Computed values

Compound & Symmetry & Case & Functional & Remark & Result \\
\hline
MnBeSe2 & I-42d & - & DFT (PBEsol) & doubtful: two programs disagree under PBEsol & electron effective mass 2.14 electron masses \\
SrGeN2O8 & C2/m & - & DFT (PBEsol) & - & formation energy -0.9 eV per atom \\
Cu4YCd & F-43m & - & PET-MAD-S 1.6 (machine-learned potential) & - & longitudinal speed of sound in a polycrystal 4.360 km/s; transverse speed of sound in a polycrystal 2.324 km/s; elastic Debye temperature 312.1 K \\
HgSn2Pb2S5 & Cm & (001) in-plane biaxial strain of +1.5%, no out-of-plane cell relaxation & r2SCAN meta-GGA & doubtful & hole mass (harmonic mean over directions) 0.382 m_e \\
PtPd2V3 & P4/mmm & uniaxial [110] strain of +1.6% & r2SCAN meta-GGA & - & computed band gap 0.0 eV \\
Ca2YPt2PdGa3 & Amm2 & at 3 GPa & PET-MAD-S 1.6 (machine-learned potential) & doubtful: it relaxed to a cell whose proportions differ from the given one's by over 8% & volume 19 Å³ per atom \\
Mg3Hg2S4Se & I-4m2 & - & HSE06 hybrid DFT & - & computed smallest direct gap 2.389 eV \\
Al2InAs3 & Cmc21 & -1.5% uniaxial strain along [001] & sX-LDA & - & computed smallest direct gap 1.627 eV \\
InSbSe2 & P4/mmm & - & MACE-MPA-0 (machine-learned potential) & - & formation energy -0.3 eV per atom \\
Ruddlesden–Popper Cr3Sr4O10 & - & - & r2SCAN meta-GGA & not the ground state; doubtful: the cell may not be fully relaxed & volume 12 Å³ per atom \\
Zn5HgS4Te2 & R3 & - & PET-OMat-S (machine-learned potential) & without LO-TO splitting & highest zone-center phonon 294 cm⁻¹ \\
Pb2HfTiO6 & Fm-3m & - & GW (G0W0@HSE06) & - & computed smallest direct gap 3.396 eV \\